According to DFT (r2SCAN), CaIr₃B₂ (P6/mmm) has a net moment of 0.00 μB per atom.
According to r²SCAN+rVV10, Lu₃O₃SCl (R3̄m) has a net moment of 0.00 μB per atom.
At the DFT (r2SCAN) level, Rh₇Ga₈ (Pm3̄m) shows a net moment of 0.00 μB per atom.
At the DFT-PBE level, Mg3Cu5As4 (P4mm) shows a net moment of 0.00 μB per atom.